DFT results

Task: estimate the HSE06 result for Li2EuGeS4 (I-42m).
Answer: spin contribution to the Eu magnetic moment 6.92 μ_B

Q: What does rev-vdW-DF2 give for rock-salt EuSe?
A: The spin contribution to the Eu magnetic moment is 6.75 μ_B.
When EuSe (Fm-3m) is measured, the ordered moment is 6.96 μB (NaCl type, for Eu, extrapolated to 0 K).

Task: estimate the r²SCAN+D4 result for filled skutterudite EuOs4Sb12.
Answer: spin contribution to the Eu magnetic moment 6.86 μ_B and spin contribution to the Os magnetic moment 0.14 μ_B

Task: estimate the revPBE result for fluorite EuF2.
Answer: spin contribution to the Eu magnetic moment 6.79 μ_B